Crystal	Space group	System	Theory	Result	observed
tetragonal AlBN₂	P4̄m2	+2% biaxial strain in the (110) plane, other dimensions held	GGA-PBEsol	direction-averaged hole mass mh (harmonic mean) 0.681 m_0; strain energy Es 11.91 meV atom⁻¹; mean in-plane stress (negative in compression) 11.68 GPa	-
monoclinic cadmium pyrophosphate	C2/m	-	r2SCAN meta-GGA	direction-averaged hole mass mh (harmonic mean) 1.470 m_0	-
rhombohedral Sn₃SiO₈	R3̄	-	GGA-PBE	direction-averaged hole mass mh (harmonic mean) 2.421 m_0; Hill shear modulus 107.7 GPa; Hill-averaged Young's modulus 276.4 GPa; single-crystal elastic constant C11 384.6 GPa; single-crystal elastic constant C12 157.8 GPa	-
moissanite-6H (silicon carbide)	-	+1.5% uniaxial strain along [0001]	GGA-PBEsol	direction-averaged hole mass mh (harmonic mean) 0.696 m_0	SiC (6H, P63mc): hole mass 1 m_e (p-type, Hall measurements)